DFT results

When CdZn₄Se₄Te in I4̄m2, #119 is calculated with r2SCAN, the formation energy is -0.75 eV per atom.

When TaNbN₂ in P3̄m1, #164 is calculated with PBEsol+DMFT, the largest lasting moment of a d shell in the paramagnet is 0.047 μB and the largest instantaneous moment of a d shell is 1.600 μB.

We ran r2SCAN on Li₂CdSiTe₃Se in Cm, #8 and found that its bulk modulus is 31 GPa.

When Ir_Si (4-fold site) in BaSi₄O₉ in P6̄c2, #188 (1 of 8 replaced) is calculated with HSE06, the calculated widest gap near the Fermi level is 2.396 eV, the calculated gap between filled and empty levels is 2.396 eV, the net spin moment of the cell is 1 μB and the largest spin moment on one atom is 0.436 μB.

We ran optB88-vdW on the (010) surface of Ag2GeTe3 in Imm2 (13.1 Å film) (remark: doubtful) and found that its work function is 4.97 eV.

We ran HSE06 on neutral Rh_Ti in MgTi₂Rh₃ in P4/mmm, #123 (24-site supercell) and found that its density of states within about 0.4 eV of the Fermi level is 0.420 states/eV per atom.

When Bi_Te (next to 4 Hg) in Hg₂ZnTe₃ in I4̄m2, #119 (1 of 15 replaced) is calculated with r2SCAN, the substitution energy is 1.43 eV.

We ran PBEsol on a (010)-oriented slab of Ta₃Al (~10 Å thick, indexed on the ordered crystal's axes, outermost Al replaced by Si) and found that its mean distance to the nearest neighbour is 2.738 Å, its height between the outermost atoms is 7.046 Å and its distance from a replaced site to the nearest atom of the rest of the film is 2.761 Å.

We ran PBEsol on Ir₂CoPtGe₄Si₄ in P2/m, #10 and found that its formation energy is -0.37 eV per atom.

When the (100) surface of VNiSi in Pnma (11.8 Å film) is calculated with r2SCAN (remark: doubtful: the cells may be in different spin or electronic states, so their differences needn't come from the stated change), the density of states within about 0.2 eV of the Fermi level is 0.962 states/eV per atom.

When Cd_Al in Pd₃Ag₂Al in C2/m, #12 (1 of 6 replaced) is calculated with r2SCAN+rVV10, the density of states within about 0.4 eV of the Fermi level is 0.248 states/eV per atom.

When Zr₅AlPb₂(101) surface in I4/mcm, #140 (d_slab = 4.9 Å) is calculated with r2SCAN, the mean distance to the nearest neighbour is 2.876 Å, the distance between the film's outermost nuclei is 3.578 Å and the shortest distance between two atoms is 2.722 Å.

When La₄GaSb(100) surface in C2/c, #15 (d_slab = 8.2 Å) is calculated with HSE06, the work function is 2.59 eV.

When CdSn₂O₂Br₂ in C2/m, #12 is calculated with rVV10, the bulk modulus is 30 GPa.

We ran r2SCAN on Mg₄ZnIn₅(101) surface in P4/mmm, #123 (d_slab = 12.6 Å) and found that its surface energy is 0.60 J/m².

We ran HSE06 on a neutral Fr interstitial in FrMnSb in P4/nmm (24-atom cell, from the pure elements) (remark: doubtful: it includes the strain energy of another functional's geometry) and found that its formation energy is 3.53 eV.